formula	symmetry	case	method	high-frequency dielectric constant with the band gap corrected to the HSE06 value	static dielectric constant with the band gap corrected to the HSE06 value
Mg3ZnSe4	P-43m	carriers: holes	PBEsol, with the gap widened to HSE06's	4.6	7.4